Simulation summary

| compound | space group | system | method | remark | result |
|---|---|---|---|---|---|
| monoclinic HfO2 | P21/c, No. 14 | carbon–indium complex (C_{O}–In_{Hf}), charge 0, spin 1/2, on the O site with 3 Hf at a mean 2.08 Å, about C1 symmetry, nucleus: O with 3 Hf at 2.13 to 2.18 Å and 1 In at 2.42 Å, 2.87 Å from the atom with the most spin | r²SCAN on HSE06 geometries | the sign means little, as η is near 1 | e²qQ/h for ¹⁷O -0.52 MHz |
| α-Al2O3 | R-3c, No. 167 | zinc–vacancy complex (Zn_{Al}–Va_{O}), charge +2, spin 1/2, about C1 symmetry, nucleus: O with 3 Al at 1.87 to 2.02 Å and 1 Zn at 2.00 Å, with the most spin | r²SCAN on HSE06 geometries | - | e²qQ/h for ¹⁷O -3.97 MHz; Voronoi spin population of the atom 0.173 electrons |
| baddeleyite (ZrO2) | - | aluminum–hydrogen complex (Al_{Zr}–H_{i}), charge +1, spin 1/2, about C1 symmetry, nucleus: O with 3 Zr at 2.14 to 2.23 Å, with the most spin | r²SCAN on HSE06 geometries | a lower, rearranged state exists | e²qQ/h for ¹⁷O -10.9 MHz; Voronoi spin population of the atom 0.683 electrons |
| ordered Hf0.5Zr0.5O2 | Pc, No. 7 | cobalt atom occupying a hafnium lattice site (Co_{Hf}), polar orthorhombic phase, Hf and Zr in alternate (001) planes, charge 0, spin 5/2, about C1 symmetry, nucleus: O with 1 Co at 2.09 Å, 1 Hf at 2.10 Å and 2 Zr at 2.12 to 2.23 Å, 2.09 Å from the atom with the most spin | r²SCAN on HSE06 geometries | a lower, rearranged state exists | e²qQ/h for ¹⁷O -1.15 MHz; Voronoi spin population of the atom 0.117 electrons |